DFT results

We ran r2SCAN+rVV10 on one H2O molecule in SiO2 (amorphous) (at one cell's bottleneck, in a ring of 11 Si and 11 O atoms, centred 2.18 Å from the nearest atom of the undisturbed glass, closest contact H to O 1.71 Å, at the transition state) (remark: a learned potential made the glass; a lower path may be missing; the top is approximate, as no saddle converged) and found that its sum of the net Bader charges of the molecule's atoms is -0.02 e, its greatest distance between bonded atoms of the molecule is 0.965 Å, its largest single-atom displacement of the glass network is 0.35 Å and its glass strain energy is 0.31 eV.
When one CO molecule in porous organosilicate glass (SiCOH) with two methyl groups to three Si (modelled as Si27C18O45H54) (at one cell's lowest site, centred 2.96 Å from the nearest atom of the undisturbed glass, closest contact O to H 2.93 Å, at rest) is calculated with r2SCAN+rVV10 (remark: the glass is a bond-switching model), the sum of the net Bader charges of the molecule's atoms is 0.00 e, the molecular bond length is 1.136 Å, the largest single-atom displacement of the glass network is 0.20 Å and the glass strain energy is 0.01 eV.